With r2SCAN, we obtain for amorphous Al38Zr36Hf26 oxynitride with 27% N (remark: a learned potential made the glass) a dielectric constant κ (static) of 20.591.
Calculations on an interstitial chlorine atom in glassy Hf33.33O66.67 with HSE06 (remark: this method failed its lab check; a learned potential made the glass) yield a standard deviation of the (+1/0) trap level above EV among sites of 0.31 eV, a standard deviation of the (0/-1) trap level above EV among sites of 0.18 eV and a standard deviation of the (+1/-1) trap level above EV among sites of 0.20 eV.
With r2SCAN+rVV10, we obtain for amorphous In53Ga47 oxide (remark: a learned potential made the glass) a density (d) of 6.203 g/cc, an elastic modulus (E) of 115.288 GPa, a mean cation coordination number of 5.220, an average bond length d_avg of 2.053 Å and a formation energy E_f of -1.888 eV/atom.
Calculations on an interstitial carbon atom in glassy Al40O60 with HSE06 (remark: this method missed its lab check; a learned potential made the glass) yield a standard deviation of the vertical +3 → +2 trap level above the valence band edge, taken over sites of 1.13 eV, a standard deviation of the vertical +2 → +1 trap level above the valence band edge, taken over sites of 0.21 eV, a standard deviation of the vertical +1 → +2 trap level above the valence band edge, taken over sites of 1.07 eV, a standard deviation of the vertical 0 → +1 trap level above the valence band edge, taken over sites of 0.63 eV, a standard deviation of the vertical -1 → 0 trap level above the valence band edge, taken over sites of 0.47 eV and a standard deviation of the vertical -2 → -1 trap level above the valence band edge, taken over sites of 0.35 eV.
With HSE06, we obtain for the C interstitial in amorphous In0.1429Ga0.1429Zn0.1429O0.5714 (averaged over sites) (remark: this method failed its lab check; a learned potential made the glass; only 1 of 6 sites gave a value) an effective U for charge state +1 of -0.92 eV, an effective U for charge state 0 of 1.20 eV, an effective U for charge state -1 of -0.33 eV and an effective U for charge state -2 of 1.07 eV.
Calculations on amorphous Si82Y18 oxide with r2SCAN+rVV10 (remark: a learned potential made the glass) yield a density (d) of 2.796 g/cc, an elastic modulus (E) of 69.839 GPa, a mean cation coordination number of 4.319, an average bond length d_avg of 1.777 Å and a formation energy E_f of -3.100 eV/atom.
With r2SCAN+rVV10, we obtain for glassy B62C9N29 (3.236 g/cm3) (remark: a learned potential made the glass) an elastic modulus (E) of 668.056 GPa, an average CN of 4.507, an average bond length d_avg of 1.619 Å, a formation energy E_f of -0.314 eV/atom and a pressure (p) of 28.203 GPa.
Calculations on glassy 35HfO2·35TiO2·30ZrO2 with r2SCAN+rVV10 (remark: a learned potential made the glass) yield a Cahill–Pohl κ_min at 300 K of 1.0 W/m-K, a high-temperature amorphous limit of thermal conductivity (Cahill–Pohl) of 1.1 W/m-K, a compressional wave velocity of 5.27 km/s and a transverse sound velocity vt of 2.77 km/s.